First-principles data

Q: What does rev-vdW-DF2 with spin-orbit coupling give for a 3-monolayer-thick MoS₂ film stacked AbA/BcB/AbA (site order bottom to top, uppercase = anion, symmetric double-gate doping, Tel = 300 K, fixed ions) (remark: not checked against measurements)?
A: The fraction of the 2DHG in layer 1 from the bottom at sheet density ps = 0.3×10¹³ cm⁻² is 0.20, the fraction of the 2DHG in layer 2 from the bottom at sheet density ps = 0.3×10¹³ cm⁻² is 0.61, the fraction of the 2DHG in layer 3 from the bottom at sheet density ps = 0.3×10¹³ cm⁻² is 0.20, the fraction of carriers in layer 1 from the bottom at an electron density of 0.3×10¹³ cm⁻² is 0.31, the fraction of carriers in layer 2 from the bottom at an electron density of 0.3×10¹³ cm⁻² is 0.38 and the fraction of carriers in layer 3 from the bottom at an electron density of 0.3×10¹³ cm⁻² is 0.31.